{"compound": "BaCa2Br6", "space_group": "P-31m", "system": "-1.2% uniaxial strain along [0001]", "method": "PET-OMat-S (machine-learned potential)", "E_strain [meV atom⁻¹]": 0.206, "uniaxial stress σ (positive in tension) [GPa]": -0.153}
{"compound": "Li2PbGeS4", "space_group": "No. 121", "system": "uniaxial strain ε = -2.4% along [001]", "method": "PET-OMAD-S (machine-learned potential)", "E_strain [meV atom⁻¹]": 1.307, "uniaxial stress σ (positive in tension) [GPa]": -0.903}
{"compound": "wolframite InTaO4", "space_group": "P2/c", "system": "+1% biaxial strain in the (001) plane, other dimensions held", "method": "DFT-r2SCAN", "E_strain [meV atom⁻¹]": 3.146, "average in-plane normal stress (+ tensile, − compressive) [GPa]": 4.069}
{"compound": "SnSi2Ge3", "space_group": "No. 8", "system": "(001) plane strained biaxially by +1%", "method": "DFT-PBEsol", "E_strain [meV atom⁻¹]": 2.019, "average in-plane normal stress (+ tensile, − compressive) [GPa]": 1.362}
{"compound": "Ag (metallic silver)", "system": "(111) plane strained biaxially by -1.5%", "method": "optB86b-vdW", "remark": "doubtful", "E_strain [meV atom⁻¹]": 4.870}
{"compound": "InGaAl4P2As4", "space_group": "Cm", "system": "+2% biaxial strain in the (100) plane", "method": "PET-MAD-S 1.6+D3(BJ) (machine-learned potential)", "E_strain [meV atom⁻¹]": 8.560, "average in-plane normal stress (+ tensile, − compressive) [GPa]": 2.963}
{"compound": "Ge2N2O", "space_group": "No. 36", "system": "uniaxial strain ε = +2% along [010]", "method": "DFT-r2SCAN", "E_strain [meV atom⁻¹]": 2.616, "uniaxial stress σ (positive in tension) [GPa]": 3.212}
{"compound": "SnSi3", "space_group": "R-3m", "system": "-1.5% biaxial strain in the (0001) plane", "method": "CHGNet 0.3.0 (machine-learned potential)", "E_strain [meV atom⁻¹]": 2.329, "average in-plane normal stress (+ tensile, − compressive) [GPa]": -1.171}